First-principles data

## cubic intermetallic NbTa2 in Fd-3m
rMS-RPBEl results
atomic volume: 18.6 A^3/atom

## hexagonal Ge1 Si1 in P6_3/mmc
rSCAN results
formation energy per atom: 0.47 eV per atom

## tetragonal beryllium magnesium selenide BeMgSe2 in I-42d
PBEsol+D3 results
directionally averaged hole effective mass (harmonic mean): 0.482 m₀

## ZnSb2 in Immm, on the lattice of MgSb2
r²SCAN results
avg. NN distance rNN: 2.956 Å
average of the 8 shortest interatomic distances from the Zn site: 3.103 Å

## monoclinic Ca1 Ge1 O8 P2 in C2/m, using the SrGeP2O8 cell parameters
DFT-LDA results
computed band-gap energy: 3.79 eV

## orthorhombic Ge4 Hf1 Ta4 Ti2 Zr1 in Amm2, external pressure of 8 GPa
r2SCAN+SOC results
atomic volume: 17.0 A^3/atom

## tetragonal intermetallic Sc2Au3Cu in P4mm
optB88-vdW results
density of states N(E) averaged over approximately EF ± 0.4 eV: 0.362 states/eV per atom

## hexagonal intermetallic BaBi in P-62m
GGA-PBEsol results
remark: without LO-TO splitting
maximum zone-center phonon frequency (no LO-TO splitting): 108 cm⁻¹

## hexagonal strontium copper germanide SrCuGe in P6_3/mmc
GGA-PBEsol results
atomic volume: 22.8 A^3/atom

## Ru2AlSi in Fm-3m, +1% uniaxial strain along [110], other dimensions held
r²SCAN results
avg. NN distance rNN: 2.540 Å
minimum first-shell coordination distance d_min of Ru: 2.539 Å
longest Ru–neighbour distance in the first coordination sphere: 2.560 Å

## NiP2O6 in C2/m, on the lattice of NiV2O6
PBEsol+U results
maximum spin magnetic moment on a single atom: 1.835 μB

## orthorhombic intermetallic MgLa2 in Cmcm, biaxially strained by -0.5% in the (001) plane
MS1 results
computed band-gap energy: 0.00 eV